When CuZn$_3$ (P6$_3$/mmc) is calculated with GGA-PBEsol, the D(E) averaged from about 0.2 eV below to about 0.2 eV above E$_F$ is 0.216 states/eV per atom.